1. low-density non-crystalline InGaZnO4 (mass density 4.75 g/cm³), Zn atom (bonded to 4 O; 3.67 Å from the defect) at interstitial H (charge -1; as a hydroxyl; nearest metals Zn at 2.5 Å, Zn at 2.5 Å, Zn at 3.2 Å, Ga at 3.6 Å and In at 3.6 Å): HSE06 on r²SCAN geometries (remark: such values missed their lab check; a learned potential made the glass; metals trap two of the electrons, and in HSE06 such forms are almost never as stable as charge +1; the sign means little, as η is near 1) quadrupole coupling C_Q of ⁶⁷Zn -26.8 MHz
2. gaseous ScCl3(NCMe), name: (acetonitrile)trichloroscandium: ωB97X-D3(BJ) Hirshfeld charge on the Sc atom 0.51 e, Hirshfeld charge on each Cl atom -0.27 e, Hirshfeld charge on the acetonitrile ligand 0.30 e